DFT results

polar Pca2₁ phase of ZrO2 with 12.5 cat.% Ti, epitaxial constraint: polar phase (111), biaxial strain -2%, orientation of lowest energy for this phase, 1 SQS, Zr28Ti4O64 by DFT-PBEsol (remark: not checked against measurements) → energy relative to the polar orthorhombic Pca2_1 film -0.5 meV per formula unit
the gas-phase dissociation MnCp(CO)(NCMe)⁺ → Mn(CO)(NCMe)⁺ (rearranged) + Cp, NCMe: acetonitrile by ωB97M-V//ωB97X-D3(BJ) (remark: not checked against measurements; a ground state's spin is unsure) → energy change on dissociation at 0 K 3.27 eV
4H-silicon carbide, substitutional Mg impurity at the Si site next to a Si-on-C antisite defect, 4H polytype, charge -1, spin 1/2, on the quasi-cubic site of C and the quasi-cubic site of Si, about C3v symmetry, nucleus: C with 4 Si at 1.88 to 1.89 Å, 4.26 Å from the atom with the most spin, mean of 3 alike by DD-PBE0 on HSE06 geometries → A_iso(¹³C) 3.62 MHz, anisotropic ¹³C HFC A_aniso (A∥ = A_iso + 2A_aniso) -0.16 MHz, Voronoi spin population of the atom 0.002 electrons
amorphous mixed oxide of indium, gallium and zinc in the atomic proportions 2:1:2, O atom (bonded to 2 Ga and 1 Zn; 2.12 Å from the defect) at an O vacancy holding two H (charge +2; as one H on metal and a hydroxyl; the missing O was bonded to 2 In and 1 Zn; nearest metals In at 1.8 Å, Zn at 2.5 Å, Zn at 2.7 Å, In at 2.8 Å and Zn at 3.2 Å) by DFT-r2SCAN (remark: not checked against measurements; a learned potential made the glass; the structure isn't a minimum in HSE06; includes a lasting rearrangement of the glass; without the cell's charged background, about 0.2 eV higher per unit of positive charge; with the core hole its sign may differ) → initial-state O 1s core-level binding energy shift relative to the O average in the defect-free film 0.43 eV, initial-state ΔBE(O 1s) vs. the same atom without the defect 0.15 eV
an O vacancy near the interface of Hf0.5Zr0.5O2/SiO2 on Si(001), 2.6 Å into the amorphous SiO2 from interface 4, the lower (001) face of Si against SiO2, at a site bonded to 2 Si by HISS (remark: one site in one model; shallow levels aren't counted; includes a wider rearrangement of the stack) → thermodynamically stable charge state with the Fermi level at the Si valence band maximum 2 e, stable defect charge at the n-type limit of the Si gap (E_F = E_CBM) 0.00 e
rutile titanium dioxide in P42/mnm, substitutional Mg impurity at the Ti site next to the H interstitial, charge 0, spin 1/2, about C1 symmetry, nucleus: Mg with 6 O at 2.02 to 2.09 Å, part of the defect, 2.09 Å from the atom with the most spin by PBEsol on HSE06 geometries (remark: this charge is never the stable one; the isotropic part lacks core polarization) → isotropic HFCC of magnesium-25 1.66 MHz, axial component b of the ²⁵Mg hyperfine tensor (A_∥ = A_iso + 2b) -0.19 MHz
amorphous In-Ga-Zn oxide (In:Ga:Zn = 1:2:1), O atom (bonded to 2 Ga and 1 Zn at 1.80 to 1.97 Å), defect-free, quenched sample 8 by LAK on r2SCAN geometries (remark: such values missed their lab check; a learned potential made the glass) → ¹⁷O quadrupolar coupling constant C_Q 5.17 MHz
α-quartz silica in P3221, substitutional F impurity at the O site next to a substitutional Sn impurity at the Si site, μ_tot(q = +1) = 0 μB, μ_tot(q = 0) = 1 μB, q = +1 in a metastable atomic configuration by DFT-HSE06 (remark: it has rearranged away from the named sites; such energies were too low in their lab check) → vertical emission energy for radiative capture of an electron by the defect in charge state +1 2.01 eV, E_abs for electron photoemission to the conduction band from q = 0 (vertical) 5.87 eV, vertical transition energy for radiative hole capture, initial charge state 0 1.95 eV, E_abs for hole photoemission to the valence band from q = +1 (vertical) 5.81 eV